Calculated properties

[a mean-field microkinetic model on optB88-vdW//rev-vdW-DF2 (worse than guessing on published processes)] MoSi₂ deposited by thermal ALD (MoCl₅ pulse, then SiH₃N(CH₃)₂ pulse) on Mo/Si-terminated tetragonal MoSi₂(110), doses: 10 Pa for 2 s then 100 Pa for 10 s, with 5 s purges (remark: this model missed its lab check; some by-products' volatility is assumed; saturation is unsure, as dense layers rebuild the surface; self-limited growth, with solid C favoured; the amount may depend on the film's assumed reach; not yet steady): net growth per cycle of molybdenum at a deposition temperature of 400 °C = 2.1 atoms/nm², net growth per cycle of silicon at a deposition temperature of 400 °C = 4.2 atoms/nm²